Computed values

According to r2SCAN+rVV10 with HSE06 band edges, interstitial Ba in BaMg2Sb2 [P-3m1] (in the growth limit that most favours this defect) (remark: further charges may be stable) has a defect formation energy with EF halfway between the VBM and CBM of 1.63 eV.
According to DFT (r2SCAN), niobium dioxide(001) surface [C2/m] (NbO3 termination above Nb) has a scalar surface stress ½ Tr f (positive if tensile) of 5.0 N/m.
According to DFT (r2SCAN), Ba3V2O3S4(11-20) surface [P6_3] (Ba termination above S, from the bulk band edges) has an E_vac − E_CBM of 2.42 eV.
According to DFT (r2SCAN), TmBi2O4Cl(102) surface [P4/mmm] (O termination above O and Bi, from the bulk band edges) (remark: 4f levels left out) has an ionization potential of 6.02 eV.
According to r2SCAN with HSE06 band edges, a B vacancy in Mg8B5N10I [Imma] (8h position, fractional coordinates 0, 0.11, 0.1) has a trap level Et − Ev (2+/3+) of 0.42 eV, a trap depth Ec − Et (2+/3+) of 3.51 eV, a trap level Et − Ev (1+/2+) of 2.08 eV, a trap depth Ec − Et (1+/2+) of 1.85 eV, a trap level Et − Ev (0/1+) of 2.52 eV and a donor ionization energy (0/1+) of 1.41 eV.
According to DFT (r2SCAN), a dilute solid solution of rhodium in YNi2Si [Pnma] (remark: it replaces Ni; with a chemical potential of -0.34 eV for the replaced atom) has an enthalpy of solution from the pure element of -1.01 eV.
According to hybrid DFT (HSE06), MgCdTe2(101) surface [Pm] (CdTe (out of MgCdTe2) termination above MgCdTe2, from the bulk band edges) has an ionization potential of 5.28 eV.
According to r2SCAN with HSE06 band edges, V on Zn's site in Zn5TeSe4 [I-4m2] (site 4e at 0 0 0.19) has a trap level Et − Ev (0/1+) of 1.06 eV and a donor ionization energy (0/1+) of 1.01 eV.
At the DFT (r2SCAN) level, BaPdWO6(11-22) surface [P312] (O termination above 2 O, from the bulk band edges) shows an ionization potential of 6.51 eV.
According to DFT (r2SCAN), YAg(CO3)2(11-1) surface [C2/c] (O termination above CO, O, Ag, O and YCO2, from the bulk band edges) has an ionization potential of 8.26 eV.
At the DFT (r2SCAN) level, a chemically disordered alloy of (Ta0.738V0.262)2C [P-3m1] shows a mean atomic volume of 13.1 Å³/atom.
At the r2SCAN with HSE06 band edges level, vanadium on the Ga site in Ga2Si2O7 [P2_1/c] shows a zero-phonon line (ZPL) for hole capture at q = 0 of 2.95 eV, a lattice reorganization energy λ (h⁺ capture, initial q = 0) of 1.08 eV, an average phonon energy ⟨ħω⟩ for hole trapping at a defect of charge 0 of 95 meV, a S (Huang–Rhys, lower bound) for h⁺ capture at q = 0 of 11.3, a classical NMP hole-capture barrier (initial charge state 0) of 0.82 eV and a vertical emission energy for radiative hole capture by the 0 state of 1.87 eV.
According to r2SCAN with HSE06 band edges, interstitial Li in Li2Mg2(SO4)3 [Pbcn] (in the growth limit that most favours this defect) (remark: further charges may be stable) has a defect formation energy with EF halfway between the VBM and CBM of 1.18 eV.
According to DFT (r2SCAN), full-Heusler ScPt2Sn(110) surface (ScPt2Sn termination above ScPt2Sn) has a scalar surface stress ½ Tr f (positive if tensile) of 2.6 N/m.
At the DFT (r2SCAN) level, C15 HfNi2(110) surface [Fd-3m] (a half layer of Ni termination above HfNi) shows a specific surface energy of 2.34 J m⁻².
At the DFT (r2SCAN) level, Sn on the Ge site neighboring Sn on the Ge site in zinc-blende SiGe (ordered mixed crystal) (remark: Sn_Ge–Sn_Ge(0) can rearrange into a lower defect) shows a lowest energy found relative to the nearest-neighbour configuration for defects 5.55 Å apart in charge state 0 of -0.02 eV.
According to r2SCAN+rVV10 with HSE06 band edges, Mg on the Li site in LiTlS [P4/nmm] (in the growth limit that most favours this defect) has a ΔEf(q = +1) with the Fermi energy at the VBM of -0.87 eV and a ΔEf(q = 0) with the Fermi energy at the VBM of 0.64 eV.
According to DFT (r2SCAN), boron subphosphide(0001) surface [R-3m] (3 B termination above P, 3 B and 3 B) has a surface relaxation Δz of the outer B atoms (relative to the slab center, outward positive) of -0.17 Å.
At the hybrid DFT (HSE06) level, RbVF4·2H2O(100) surface [C2/c] (a half layer of Rb termination above H, from the bulk band edges) shows an E_vac − E_CBM of 1.89 eV.
At the hybrid DFT (HSE06) level, Zr on the Y site in yttrium scandate [Ibca] (site multiplicity 8, Wyckoff letter e, coordinates 0 0.25 0.04) shows a trap level Et − Ev (3−/2−) of 5.55 eV and a trap depth Ec − Et (3−/2−) of 0.09 eV.
According to DFT (r2SCAN), P on the Si site neighboring Cl on the C site in 4H-silicon carbide has a trap level Et − Ev (2+/3+) of 0.44 eV, a trap level Et − Ev (1+/2+) of 1.78 eV, a trap level Et − Ev (0/1+) of 2.12 eV and an acceptor ionization energy (1−/0) of 2.63 eV.
At the r2SCAN+rVV10 with HSE06 band edges level, vanadium on the Ni site in CdI2-type nickel dioxide (chemical potential limit: equilibrium with host decomposition phases) (remark: further charges may be stable) shows a defect formation energy with EF halfway between the VBM and CBM of 1.43 eV.
According to r2SCAN+rVV10, a chemically disordered alloy of Hf0.889Zr0.111Se2 [P-3m1] has an average Hf–Se bond length of 2.67 Å and an average Zr–Se bond length of 2.69 Å.
According to r2SCAN with HSE06 band edges, a Ti vacancy in LiNbO3-type zinc metatitanate [R3c] has an emission linewidth at 300 K for electron capture by the +1 charge state of 0.80 eV.
At the DFT (r2SCAN) level, the (100) surface of La2Ni4SnSb3 [P-4m2] (ending in LaNi2SnSb over LaNi2Sb2) shows a work function of 3.98 eV.
At the DFT (r2SCAN) level, a dilute solid solution of platinum in hexagonal Mn3Ge [P6_3/mmc] (remark: it replaces Ge) shows a dissolution enthalpy under solute-saturated conditions of 0.38 eV, a ΔV of 15.2 Å³ per solute atom and a solute magnetic moment of 0.2 μ_B.
At the DFT (r2SCAN) level, DyFe2Ge2(101) surface [I4/mmm] (a half layer of Dy termination above Fe) (remark: 4f moments left out) shows an on-site magnetic moment μ of the outermost Fe atoms of 2.62 μ_B.
According to r2SCAN with HSE06 band edges, N on the O site in monoclinic yttrium niobate (site (0.25, 0.47, 0.2), multiplicity 8, Wyckoff letter f) has a no. of unpaired e⁻ (charge +3) of 0.00, a no. of unpaired e⁻ (charge +2) of 1, a no. of unpaired e⁻ (charge +1) of 0.00 and a no. of unpaired e⁻ (charge -1) of 0.00.
According to r2SCAN with HSE06 band edges, N vacancy in Y5ScN6 [C2/m] (site 8j at 0.24 0.34 0.75) (remark: further charges may be stable; Its formation energy is below zero at every Fermi level, so either the crystal takes up this defect in bulk, or a competing phase that would limit it isn't listed) has a ZPL of the conduction-band-to-defect transition (initial charge state +3) of 0.68 eV, a Franck–Condon relaxation energy on electron trapping by the +3 charge state of 0.50 eV, a ⟨ħω⟩ (e⁻ capture, initial q = +3) of 51 meV, a lower-bound estimate of the Huang–Rhys parameter S for electron trapping in charge state +3 of 9.9 and a classical ΔEb for nonradiative electron capture at charge +3 of 0.01 eV.
According to r2SCAN+rVV10, Zn2TeSe(001) surface [I-42d] (a half layer of Zn termination above TeSe) has a specific surface energy of 0.62 J m⁻².
According to hybrid DFT (HSE06), Cr on the Li site in ferroelectric lithium niobate (remark: further charges may be stable) has a trap level Et − Ev (1+/2+) of 4.51 eV and a trap depth Ec − Et (1+/2+) of 0.61 eV.
According to hybrid DFT (HSE06), a Ga vacancy in GaAl2N3 [Cm] (2a site at (0.33, 0, 0.66)) has an acceptor ionization energy (1−/0) of 1.89 eV, a trap depth Ec − Et (1−/0) of 2.79 eV, a trap level Et − Ev (2−/1−) of 2.25 eV, a trap depth Ec − Et (2−/1−) of 2.43 eV, a trap level Et − Ev (3−/2−) of 2.86 eV and a trap depth Ec − Et (3−/2−) of 1.82 eV.